{"formula": "NaClF", "sg": "I4/mmm", "xc": "DFT (r2SCAN)", "theoretical electronic band gap [eV]": 2.31}
{"formula": "Rb4ZnCdSiSn", "sg": "#8", "xc": "hybrid DFT (HSE06)", "theoretical electronic band gap [eV]": 0.70}
{"formula": "CdS", "sg": "P63mc", "case": "started as P63mc", "experimental value": "CdS (hexagonal): band gap = 2.5 eV (direct, bulk)", "xc": "DFT (LDA)", "theoretical electronic band gap [eV]": 1.18}
{"formula": "NiYGe2", "sg": "#63", "xc": "hybrid DFT (HSE06)", "theoretical electronic band gap [eV]": 0.00}
{"formula": "Mo2PrSi2C", "sg": "#123", "xc": "hybrid DFT (HSE06)", "remark": "4f levels left out", "theoretical electronic band gap [eV]": 0.00}
{"formula": "cobalt phosphoselenide", "sg": "#14", "case": "+2.4% (100) biaxial strain", "xc": "HSEsol", "theoretical electronic band gap [eV]": 0.74}
{"formula": "BiHgBaNa", "sg": "#216", "case": "+1.5% (111) biaxial strain", "xc": "hybrid DFT (HSE06)", "theoretical electronic band gap [eV]": 1.03}
{"formula": "SnMg2SiN4", "sg": "#121", "xc": "DFT-PBEsol", "theoretical electronic band gap [eV]": 1.32}
{"formula": "C6H4N2O", "sg": "P21/c", "xc": "mTASK", "theoretical electronic band gap [eV]": 3.29}
{"formula": "Al2SSe2", "sg": "Cc", "xc": "DD-RSH-CAM", "theoretical electronic band gap [eV]": 4.18}
{"formula": "TiHf2SSe5", "sg": "#156", "case": "+1% (0001) biaxial strain", "xc": "rev-vdW-DF2", "theoretical electronic band gap [eV]": 0.00}
{"formula": "Al7InP2As6", "sg": "#6", "xc": "SCAN0", "theoretical electronic band gap [eV]": 2.97}